With BEEF-vdW on rescaled rev-vdW-DF2 geometries, we obtain for a subsurface C interstitial at the Ru(10-15) stepped surface (1.0 C/nm², most stable site at a depth of 2.15–4.3 Å) (remark: the same calculation in rev-vdW-DF2 missed its lab check on pure metals) an absorption energy (C taken from gaseous CH4 minus 2 H2, negative if exothermic) of 2.68 eV and an energy relative to C on the surface of 1.49 eV.